DFT results

Formula  Symmetry  Case  Method  Remark  Result
Ga2SeTe2  -  sheet  MS2  -  electronic DOS in a window of about ±0.2 eV centered on the Fermi energy 0.349 states/eV per atom
Ca3Pb  Pm-3m  -  DFT-PBEsol  doubtful: the average over energy may be far from the value at the Fermi level itself, and can even change the other way  electronic DOS in a window of about ±0.2 eV centered on the Fermi energy 0.665 states/eV per atom; average Fermi velocity 1.754 10⁵ m/s
Zn3PAs  Cmme, orthorhombic  -  DFT-PBEsol  -  electronic DOS in a window of about ±0.2 eV centered on the Fermi energy 0.200 states/eV per atom
MgTaOs2C4  P4mm  -  DFT-r2SCAN  -  electronic DOS in a window of about ±0.2 eV centered on the Fermi energy 0.283 states/eV per atom